First-principles data

Compound & Symmetry & Case & Theory & Remark & Defect formation energy [eV] \\
\hline
Co3Pt & I4/mmm & neutral vacant cobalt site (Va_Co) (site 3 of 3), 32-site supercell, μ_Co at the Co-rich limit & PBEsol & doubtful: it relaxed to a cell whose proportions differ from the given one's by over 8% & 1.75 \\
TiCrAlC & P-6m2 & neutral vacant aluminum site (Va_Al) (next to 6 Al and 6 Cr), 32-atom supercell, referenced to the pure elements & PBEsol & doubtful: the cells may be in different spin or electronic states, so their differences needn't come from the stated change & 2.46 \\